First-principles data

DFT-r2SCAN gives MgRh4CuGa2 (space group P4/mmm) a calculated E_gap of 0.00 eV.
GW (G0W0@r2SCAN) gives Mg2(BO3)F (space group Pnma, orthorhombic) a calculated E_gap of 8.40 eV.
DFT-HSE06 predicts that K3Na3HgF8 (space group R-3m, rhombohedral) has a calculated E_gap of 5.13 eV.
DFT-HSE06 gives SrMnB2O5 (space group Pbca, orthorhombic) a calculated E_gap of 5.19 eV.
r2SCAN+rVV10 predicts that Cs2Th2Se5 (space group Cmce) has a calculated E_gap of 1.14 eV.
DFT-r2SCAN gives Ba2CaCrN4 (space group Pmmn) a calculated E_gap of 1.07 eV.
DFT-HSE06 predicts that CaPdF6 (space group P-31c) has a calculated E_gap of 4.39 eV.
DFT-r2SCAN predicts that Ba2RhIr3O12 (space group C2, monoclinic) has a calculated E_gap of 0.00 eV.